| formula | symmetry | system | experimental value | theory | remark | γ_surf [J m⁻²] |
|---|---|---|---|---|---|---|
| α-Ti | - | (0001)-oriented surface, t_film = 11.3 Å | Ti (P63/mmc): mean surface energy = 1.7 J/m² | optB88-vdW | doubtful: it includes the strain energy of another functional's geometry | 2.1 |
| BaSi2 | P6/mmm, hexagonal | (11-20)-oriented surface, t_film = 4.1 Å | - | GGA-PBEsol | - | 0.7 |
| M-type LuTaO4 | - | (010)-oriented surface, t_film = 10.9 Å | - | GGA-PBE | - | 1.3 |
| AgIn | P-6m2 | (11-20) surface, 8.1 Å film | - | GGA-PBE | - | 0.4 |
| Ga5AsSb4 | I-4m2, tetragonal | (100)-oriented surface, t_film = 4.3 Å | - | GGA-PBE | - | 0.4 |
| NiBiP | Pca21, orthorhombic | (100)-oriented surface, t_film = 9.0 Å | - | GGA-PBE | doubtful: it includes the strain energy of another functional's geometry | 0.4 |
| rock-salt CsCl | Fm-3m, cubic | (001)-oriented surface, t_film = 13.8 Å | - | SCAN | doubtful: it includes the strain energy of another functional's geometry | 0.1 |
| rutile TiO2 | - | (100)-oriented surface, t_film = 11.5 Å | TiO2 (rutile, P42/mnm): mean surface energy = 2.2 J/m² (surface enthalpy) | GGA-PBE | doubtful: it includes the strain energy of another functional's geometry | 0.7 |